First-principles data

Ca$_{3}$AgIn$_{2}$ intermetallic [P4/mmm] was studied in GAM (remark: doubtful), where its density of states within about 0.2 eV of the Fermi level equals 0.543 states/eV per atom.

MgS2 [Pa-3] (-1% biaxial strain in the (001) plane) was studied in PET-OMAD-S (machine-learned potential), where its energy relative to the unstrained cell equals 1.514 meV/atom and its mean in-plane stress, positive in tension equals -1.338 GPa.

CuGeSbTe [R3m] was studied in PBEsol, where its elastic Debye temperature equals 212.0 K.

Within PET-OMat-S+D3(BJ) (machine-learned potential), Sc$_{2}$O$_{2}$S [P$\bar{3}$m1] (-4.5% uniaxial strain along [0001], other dimensions held) is found to have an energy relative to the unstrained cell of 20.78 meV/atom and a uniaxial stress, positive in tension of -11.65 GPa.

Within HSE06, Cs$_{2}$TlCl$_{3}$ (cesium thallium chloride) [Immm] (+1.5% biaxial strain in the (001) plane, other dimensions held) is found to have a computed band gap of 5.01 eV.

Pt3Pd [Cmmm] (on the lattice of Pt3Cu) was studied in HSE06, where its density of states within about 0.2 eV of the Fermi level equals 1.211 states/eV per atom and its mean Fermi velocity equals 4.129 10⁵ m/s.

SrThF$_{6}$ (strontium thorium fluoride) [R$\bar{3}$] was studied in SG4 (remark: doubtful), where its hole mass (harmonic mean over directions) equals 1.942 m_e.

Measurements on unstrained C (diamond, Fd-3m) find a band gap of 5.4 eV (0 K). Within SCAN+rVV10, C [R$\bar{3}$m] (+1.2% uniaxial strain along [0001]) is found to have a computed band gap of 0.00 eV.

Within rVV10, SnMoS$_{4}$ (tin molybdenum sulfide) [Amm2] is found to have an energy of formation of -0.43 eV/atom.

Within PET-OMat-S+D3(BJ) (machine-learned potential), KCaCoH6 [F-43m] is found to have an energy of formation of -0.42 eV/atom.

Within MACE-MPA-0 (machine-learned potential), ZrCoZn intermetallic [Cmcm] (+1.6% uniaxial strain along [001]) is found to have a lowest optical phonon at the zone centre (negative if imaginary) of 118.2 cm⁻¹.

Within rMS-RPBEl, SrGa$_{2}$O$_{4}$ (strontium gallium oxide) [Pnma] (remark: doubtful: it includes the strain energy of another functional's geometry) is found to have an energy of formation of -1.94 eV/atom.

In$_{3}$GaP$_{3}$As [R3m] was studied in r²SCAN+D3(BJ)-ATM, where its energy of formation equals -0.36 eV/atom.

Nb2Se [P4/nmm] was studied in HSE06+D3(BJ), where its lowest optical phonon at the zone centre (negative if imaginary) equals 65.13 cm⁻¹.

Ga$_{3}$Al$_{2}$As$_{4}$Sb [R3m] was studied in PBEsol, where its lowest optical phonon at the zone centre (negative if imaginary) equals 37.26 cm⁻¹.

Within PBEsol, ordered MgS$_{0.5}$Te$_{0.5}$ [I$\bar{4}$2d] (at 3 GPa) is found to have a lowest optical phonon at the zone centre (negative if imaginary) of 53.65 cm⁻¹, a mean lattice thermal conductivity at 300 K of 4.030 W/(m K), a lattice thermal conductivity across the c axis at 300 K of 4.117 W/(m K), a lattice thermal conductivity along the c axis at 300 K of 3.855 W/(m K) and a mean lattice thermal conductivity at 300 K with a single isotope of each element of 4.118 W/(m K).